r2SCAN+rVV10 gives the band of the rock of CH3 bonded to Si (mixed with the antisymmetric Si-C stretch of CH3 bonded to Si; the 2nd highest in wavenumber of 3 such; 2 modes per cell) at the reacting site before the step O-SiMe3* + ZnEt2 → O-ZnEt* + SiMe3Et (earlier: SiMe3(NMe2) binds at O-H and loses NMe2 as HNMe2) on α-cristobalite SiO2(101) with 4.9 single silanols per nm² (1.6 nm² cell) a relative weight of the specified vibration in the band of 58 %.